Computed values

| Crystal | Space group | Case | Method | Remark | Result | measured |
|---|---|---|---|---|---|---|
| NbWC₂ | Pnma | - | r²SCAN | - | mean atomic volume 11 Å³ per atom | - |
| Cs₅Tl₂Mn₂F₁₁ | Amm2 | - | r2SCAN+U | - | net magnetization 0.0 μ_B/atom | - |
| Mn4Fe2AlSi | P-4m2 | - | r2SCAN+rVV10 | - | net magnetization 0.2 μ_B/atom | - |
| Tl₂HgPdF₆ | C2/m | - | r²SCAN | - | net magnetization 0.0 μ_B/atom | - |
| β-MgCl₂ | - | - | r2SCAN+rVV10 | - | volumetric mass density 2.39 g/cm³; energy above the lowest-energy combination of other phases -1445 meV per atom; E_coh per atom 3.71 eV per atom | MgCl2 (R-3m): density = 2.3 g/cm³ (298 K), cohesive energy = 1032.4 kJ/mol (298 K) |
| LiCoNbO₄ | P2₁2₁2₁ | - | r2SCAN+U | the magnetic order is undecided | net magnetization 0.0 μ_B/atom | - |
| NpPt₂Ge₂ | P2₁/c | - | r²SCAN | - | mean atomic volume 19 Å³ per atom | - |
| K₃SbS₃ | R3c | - | r²SCAN | - | volumetric mass density 2.63 g/cm³; energy above the lowest-energy combination of other phases 21 meV per atom; E_coh per atom 3.14 eV per atom | - |
| AgLuTe₂ | P3m1 | - | HSE | - | calculated band-gap energy 1.8 eV | - |
| RbSbO₂ | C2/c | - | r²SCAN | - | volumetric mass density 4.71 g/cm³; energy above the lowest-energy combination of other phases -49 meV per atom; E_coh per atom 3.88 eV per atom | - |
| (H₃O)CoBr₃ | R3c | transition: Néel | r2SCAN linear response | - | linear-response Curie–Weiss temperature ΘCW -329 K; energy width of the spin-wave dispersion from a linear-response (LR) calculation 59 meV; spin-wave velocity vsw from linear-response theory 26.8 km/s | - |
| LuSc2Hf6 | Cm | - | r²SCAN | - | mean atomic volume 23 Å³ per atom | - |